Calculations on In substituting for Pd (8-fold site) in Sr2CaPd3Sb4 (C222) (1 in 9) with DFT (PBEsol) yield a substitutional energy of 0.2 eV.

With DFT (PBEsol), we obtain for a Ta_Cu center in Cu3Sn (No. 194) (1 in 18) (remark: doubtful) a substitutional energy of 1.3 eV.

Calculations on Co substituting for Ni (site 2 of 3) in Ni8In2Bi (P4/mmm) (1 in 32) with DFT (PBEsol) yield a substitutional energy of 0.6 eV.

With DFT (r2SCAN), we obtain for a Pt_Cu center in Sr2CuO3 (No. 71) (1 in 5) a substitutional energy of 0.0 eV.